HSE12s gives Sn5Si2Ge7 in R3m a density of states within about 0.4 eV of the Fermi level of 0.045 states/eV per atom.
r2SCAN predicts that a neutral vacant Mo site (Va_Mo) (8-fold site) in Ti2Mo4Si5 in #15 (44-atom cell) has a density of states within about 0.4 eV of the Fermi level of 0.548 states/eV per atom.
PBEsol gives a neutral As-on-Ga antisite (next to 6 Sb) in In4Ga3As2Sb5 in P1 (28-atom cell) a density of states within about 0.4 eV of the Fermi level of 0.506 states/eV per atom.
mBEEF gives a neutral Zr vacancy in ZrV4W in F-43m (24-atom cell) a density of states within about 0.4 eV of the Fermi level of 1.303 states/eV per atom.
HSE06 predicts that a neutral vacant Mg site (Va_Mg) (6-fold site) in Ca3Mg7Zn2 in #12 (36-atom cell) has a density of states within about 0.4 eV of the Fermi level of 0.497 states/eV per atom.
OFR2 predicts that D019 Mg3Y in #194 has a density of states within about 0.4 eV of the Fermi level of 0.756 states/eV per atom.
PBEsol gives a Te dopant on a Sb site (Te_Sb) (next to 1 Mo, 1 P and 2 W) in WMoP2Sb2 in #8 (25% Te) a density of states within about 0.4 eV of the Fermi level of 0.377 states/eV per atom.
r2SCAN gives Ni2Co5Ru3 in #38 a density of states within about 0.4 eV of the Fermi level of 1.073 states/eV per atom, a spin polarisation near the Fermi level of -28.05 % and a largest spin moment on one atom of 1.936 μB.
HSEsol gives neutral interstitial N (N_i) in Au2Ag7InSn2 in #156 (48-atom cell) a density of states within about 0.4 eV of the Fermi level of 0.249 states/eV per atom.
PBEsol predicts that a neutral vacant Fe site (Va_Fe) (next to 4 Fe, 2 Ni and 6 Pt) in Fe6Pt5Ni in #71 (36-atom cell) has a density of states within about 0.4 eV of the Fermi level of 0.847 states/eV per atom, a spin polarisation near the Fermi level of -30.30 %, a net spin moment of the cell of 55.09 μB and a largest spin moment on one atom of 2.961 μB.
r2SCAN predicts that neutral Ag on the Co site (Ag_Co) in Sc5Co2Ag in #69 (32-atom cell) has a density of states within about 0.4 eV of the Fermi level of 0.969 states/eV per atom.
HSE06 gives Nb2WSi6 in #21 a density of states within about 0.4 eV of the Fermi level of 0.221 states/eV per atom.
r²SCAN+rVV10 predicts that neutral Ge on the Ni site (Ge_Ni) (next to 1 Ge, 4 Ni and 5 Si) in Ni3GeSi2 in #11 (24-atom cell) has a density of states within about 0.4 eV of the Fermi level of 0.400 states/eV per atom.
TPSS gives In2Ag12AlGa in #139 a density of states within about 0.4 eV of the Fermi level of 0.303 states/eV per atom.
r²SCAN+D3(BJ) gives HfTiV2Se8 in #12 a density of states within about 0.4 eV of the Fermi level of 0.401 states/eV per atom, a spin polarisation near the Fermi level of 66.10 % and a largest spin moment on one atom of 1.421 μB.
HSE06 gives Hf3Pt2NiAl3 in P31m a density of states within about 0.4 eV of the Fermi level of 0.238 states/eV per atom.
r2SCAN gives Ir3Si in #140 a density of states within about 0.4 eV of the Fermi level of 0.536 states/eV per atom.
PBEsol gives Lu substituting for Ba in BaCu3O4 in Cmmm (1 in 4) (remark: doubtful: the moment doesn't fit the electron count, so bands are partly filled on this k-mesh) a density of states within about 0.4 eV of the Fermi level of 0.338 states/eV per atom, a spin polarisation near the Fermi level of 1.51 %, a net spin moment of the cell of 1.686 μB and a largest spin moment on one atom of 0.235 μB.
PBEsol gives In substituting for Fe in cubic perovskite SrFeO3 in Pm-3m (1 in 7) a density of states within about 0.4 eV of the Fermi level of 0.227 states/eV per atom, a spin polarisation near the Fermi level of -32.82 %, a net spin moment of the cell of 20.02 μB and a largest spin moment on one atom of 2.577 μB.
r²SCAN+SOC predicts that Sc6As3SeS2 in C2/m has a density of states within about 0.4 eV of the Fermi level of 0.389 states/eV per atom.
HISS predicts that a neutral vacant Sn site (Va_Sn) (site 1 of 2) in Mg4GaSn3 in #123 (32-atom cell) (remark: doubtful) has a density of states within about 0.4 eV of the Fermi level of 0.363 states/eV per atom.
HISS gives V2Co3 in #11 a density of states within about 0.4 eV of the Fermi level of 0.455 states/eV per atom.
PBEsol+SOC predicts that a Sb dopant on a S site (Sb_S) (5-fold site) in NpS2 in #129 (6.25% Sb) has a density of states within about 0.4 eV of the Fermi level of 1.728 states/eV per atom, a net spin moment of the cell of 23.71 μB, a largest spin moment on one atom of 3.121 μB and a largest orbital moment on one atom, in size of 2.963 μB.
r2SCAN predicts that Ag substituting for Au in AuCu2 in I4/mmm (11.1% Ag) (remark: doubtful) has a density of states within about 0.4 eV of the Fermi level of 0.258 states/eV per atom.
HSE06 predicts that a Ge dopant on an In site (Ge_In) (site 2 of 3) in MgLa2Zn3In4 in #21 (1 in 12) has a density of states within about 0.4 eV of the Fermi level of 0.274 states/eV per atom.
r2SCAN predicts that Al substituting for Co in B2 CoGa in Pm-3m (1 in 16) (remark: doubtful) has a density of states within about 0.4 eV of the Fermi level of 0.396 states/eV per atom, a spin polarisation near the Fermi level of 18.06 %, a net spin moment of the cell of 6.186 μB and a largest spin moment on one atom of 1.131 μB.
mBEEF gives W substituting for Ti in Ti2Si3 in P63/mmc (1 in 16) a density of states within about 0.4 eV of the Fermi level of 0.518 states/eV per atom.
r²SCAN+D3(BJ) predicts that ZrMoAl6 in #123 has a density of states within about 0.4 eV of the Fermi level of 0.316 states/eV per atom.
HSE06 gives the (001) surface of Sr2Pd in Pnma (19.3 Å film) a density of states within about 0.4 eV of the Fermi level of 0.475 states/eV per atom.
TASK gives a neutral vacant Pd site (Va_Pd) (next to 8 Pd and 4 Zr) in ZrPd6Ga in #123 (32-atom cell) a density of states within about 0.4 eV of the Fermi level of 0.320 states/eV per atom.
HSE06 gives neutral interstitial B (B_i) in Sc2NO in #166 (28-atom cell) a density of states within about 0.4 eV of the Fermi level of 0.174 states/eV per atom.
HSE06 predicts that a neutral Ir vacancy in IrCu2Al9 in P4/mmm (48-atom cell) has a density of states within about 0.4 eV of the Fermi level of 0.283 states/eV per atom.